Simulation summary

1. hexagonal Sc<sub>5</sub>GaN<sub>6</sub> (space group P-6m2): DFT (PBEsol) incompressibility 171 GPa